With MACE-MPA-0 (machine-learned potential), we obtain for Nb5MoSn2 [P-4m2] a compression modulus of 155 GPa. Calculations on Zn substituting for Ni in GdNi2O4 [I41/a] (1 in 8) with DFT-HSE06 yield a total magnetic moment per cell of 32 Bohr magnetons and a max. atomic spin moment m_s of 6.936 Bohr magnetons. Calculations on the neutral point defect Sn_i in BiSn3Te4 [R-3m, rhombohedral] (32-site supercell, all Δμ = 0 relative to the elemental phases) with DFT-PBEsol yield a formation energy E_f of 1.94 eV. Calculations on the neutral point defect Sr_Mn in MnSr2Te2F2 [P-4m2, tetragonal] (28-site supercell, all Δμ = 0 relative to the elemental phases) with DFT-PBEsol yield a formation energy E_f of -1.44 eV. Calculations on the neutral point defect In_Ga in Al2GaInN4 [Amm2, orthorhombic] (simulation box of 32 atoms) with DFT-r2SCAN yield an average displacement of first-nearest-neighbor atoms away from the defect site of 0.150 Å and a max. displacement of host atoms of 0.157 Å. Calculations on the neutral point defect Pt_Mo in PtRhMo2 [P4/mmm, tetragonal] (simulation box of 32 atoms) with DFT-r2SCAN yield an average displacement of first-nearest-neighbor atoms away from the defect site of 0.022 Å and a max. displacement of host atoms of 0.043 Å. Calculations on the neutral point defect P_i in Ga6InP7 [Imm2, orthorhombic] (28-site supercell, all Δμ = 0 relative to the elemental phases) with DFT-PBEsol yield a formation energy E_f of 3.09 eV. Calculations on the (100) surface of orthorhombic IrSrO3 (8.4-Å-thick slab) with PET-OMat-S (machine-learned potential) (remark: doubtful: the cells may differ in a second way, such as a distortion that only some of them made, so their differences needn't come from the stated change) yield a γ_surf of 1.06 J m⁻². With DFT-PBEsol, we obtain for Ni3IrCo2GeSi5 [Pmm2, orthorhombic] an optical reflectivity at a wavelength of 589 nm of 50.10 %, an index of refraction at 589 nm of 3.619, a k (589 nm) of 2.770, an index of refraction at 193 nm of 2.037 and a k (193 nm) of 2.777. Calculations on the (010) surface of FePd5 [Cmmm] (22.9 Å film) with SOGGA yield a work function Φ of 4.94 eV. Calculations on the (110) surface of anhydrous magnesium sulfate (MgSO4) [I41/amd, tetragonal] (9.3-Å-thick slab) with DFT-r2SCAN yield a γ_surf of 0.55 J m⁻². With rVV10, we obtain for Au substituting for Bi in Mg3Rh3Bi [R-3m] (1 in 4) (remark: doubtful: it includes the strain energy of another functional's geometry) an energy of substitution of -0.55 eV. Calculations on Zn2Sr4SbP3 [Cm, monoclinic] with DFT-HSE06 yield an avg. distance from Sb to its 2 NNs of 2.750 Å and an avg. distance from P to its 2 NNs of 2.492 Å. Calculations on the point defect Sn_Ga in GaRh7 [Fm-3m, cubic] (1 of 4 replaced) with r2SCAN+SOC yield an energy of substitution of 0.37 eV. With DFT-r2SCAN, we obtain for NiRuTa2Si2 [R3m, rhombohedral] (remark: doubtful) a m_e* of 0.25 m_0. Calculations on the neutral point defect Vac_Ag (site 2 of 5) in Al3InAg12 [P4/mmm, tetragonal] (32-site supercell, all Δμ = 0 relative to the elemental phases) with AM05 (remark: doubtful: it includes the strain energy of another functional's geometry) yield a formation energy E_f of 1.13 eV. With MS1, we obtain for C14 Mn2Hf [P63/mmc, hexagonal] a near-Fermi-level density of states (DOS, window half-width ≈ 0.4 eV) of 0.853 states/eV per atom, a spin polarisation in the vicinity of the Fermi level of -2.83 % and a max. atomic spin moment m_s of 2.639 Bohr magnetons. Calculations on the point defect Co_Ru in GaRuMg2 [P63/mmc, hexagonal] (1 of 8 replaced) with DFT-r2SCAN yield an energy of substitution of 0.78 eV. With MACE-MPA-0 (machine-learned potential), we obtain for Ni5PdGe3 [Amm2] a compression modulus of 161 GPa. With EAM (force field), we obtain for Ni2Ta5Ti [P-4m2, tetragonal] a volume of 16.5 Å3/atom. With vdW-DF2, we obtain for Fe2CoGe [F-43m] a near-Fermi-level density of states (DOS, window half-width ≈ 0.4 eV) of 0.663 states/eV per atom, a spin polarisation in the vicinity of the Fermi level of -3.67 % and a max. atomic spin moment m_s of 2.585 Bohr magnetons. With DFT-r2SCAN, we obtain for GaZn2AgBa [C2, monoclinic] a b-axis length of 10.15 Å, a unit-cell parameter c of 4.687 Å, a ρ of 6.538 g/cm3, a mean nearest-neighbour distance of 2.786 Å and an avg. distance from Ga to its 5 NNs of 2.636 Å. With r2SCANh, we obtain for the point defect Lu_Sr in strontium trisulfide (SrS3) [Aea2, orthorhombic] (25% Lu doping) a calculated widest gap in the density of states around E_F of 0.985 eV, a calculated ε(lowest unoccupied) − ε(highest occupied) of 0.985 eV, a total magnetic moment per cell of 1 Bohr magnetons and a max. atomic spin moment m_s of 0.208 Bohr magnetons. With PET-OMAD-S (machine-learned potential), we obtain for the point defect Bi_Sn in Sn3Y2La3 [P63/mcm, hexagonal] (1 of 12 replaced) an energy of substitution of -0.12 eV.